Simulation summary

| crystal | system | functional | remark | quadrupole coupling C_Q of ¹¹⁵In [MHz] |
|---|---|---|---|---|
| amorphous In-Ga-O with In:Ga = 2:1 | In atom (bonded to 5 O; 3.85 Å from the defect) at an O vacancy holding one H (charge -1; as H on metal; the missing O was bonded to 2 In and 1 Ga; nearest metals Ga at 1.9 Å, In at 2.1 Å, In at 2.3 Å, In at 3.2 Å and Ga at 3.3 Å) | HSE06 on r2SCAN geometries | such values missed their lab check, which had only other elements; a learned potential made the glass; metals trap two of the electrons, and in HSE06 such forms are almost never as stable as charge +1 | -364 |
| amorphous In-Zn-O with In:Zn = 2:1 | In atom (bonded to 6 O at 2.16 to 2.33 Å), no defects, quench #4 | LAK on r2SCAN geometries | such values missed their lab check, which had only other elements; a learned potential made the glass | -70 |
| amorphous indium gallium zinc oxide with an atomic ratio of In:Ga:Zn = 2:3:1 | In atom (bonded to 5 O; 3.50 Å from the defect) at interstitial H (charge -1; as H on metal; nearest metals Ga at 1.9 Å, In at 1.9 Å, Ga at 3.0 Å, Ga at 3.2 Å and Ga at 3.3 Å) | LAK on r2SCAN geometries | such values missed their lab check, which had only other elements; a learned potential made the glass; usually not the lowest form at this charge | -67 |